Pb2SnSSe2 [Imm2] was studied in r²SCAN, where its formation enthalpy equals -0.58 eV atom⁻¹.

Within PBEsol, Pb<sub>3</sub>SSe<sub>2</sub> [C2/c, No. 15] is found to have a formation enthalpy of -0.54 eV atom⁻¹.